First-principles data

Compound & Space group & Method & Result \\
\hline
BaOSeZn & #63 & r2SCAN shifted to the HSE06 gap & long-wavelength index of refraction 2.23; ε$_∞$ 4.98; real refractive index (589 nm) 2.33; static electronic birefringence 0.178; Δn(589 nm) 0.221; Abbe coefficient 17 \\
Mg$_3$O$_{14}$P$_4$Sr & #14 & r²SCAN & E(VB) − E(VB−1) 0.00 eV \\
NaW6CCl18 & P1 & HSE & calculated minimum direct energy gap 1.07 eV \\
Mg4NiCu & P6222 & r²SCAN & unscreened Drude plasma frequency ħω_p 4.29 eV; minimum principal-axis bare plasma energy ħω_p,min 4.04 eV; lowest volume plasmon energy E$_p$ 11.15 eV; plasmonic quality factor −ε$_1$/ε$_2$ at 633 nm 0.90; fraction of incident sunlight absorbed by an opaque specimen 25 %; visible light transmission (VLT) through a 10 nm film 21 % \\
intermetallic YScMg$_2$Pd$_4$ & #166 & r²SCAN & d$_{NN}$(Sc–Pd) 2.73 Å; d$_{NN}$(Mg–Pd) 2.77 Å; d$_{NN}$(Y–Pd) 2.90 Å \\
rock-salt gadolinium phosphide & - & r²SCAN & reflectivity (450 nm) 35 %; reflectivity (550 nm) 34 %; reflectivity (633 nm) 37 %; reflectivity (650 nm) 37 % \\
barium iron chloride BaFe$_2$Cl$_8$ & #15 & r2SCAN+U+rVV10 shifted to the HSE06 gap & E$_{onset}$ (direct absorption, α = 1/μm) 3.73 eV; calculated onset energy in excess of the band gap E$_g$ 0.07 eV; E$_{onset}$ (direct absorption, α = 10/μm) 3.88 eV; α$_{direct}$ at λ = 589 nm 0.00 per μm; photovoltaic efficiency limit of a 0.5 μm film from direct optical transitions 0.5 % \\
LiSnAsF6 & P3 & r2SCAN+rVV10 & V$_{zz}$ at the Li nucleus 0.082 ×10²¹ V/m²; quadrupole asymmetry parameter for lithium 0.00; absolute value of eQV_zz/h at the lithium nucleus 0.079 MHz; highest zero-field quadrupole resonance frequency of the Li nuclei 0.040 MHz; V$_{zz}$ at the Sn nucleus -24.6 ×10²¹ V/m²; quadrupole asymmetry parameter for tin 0.00 \\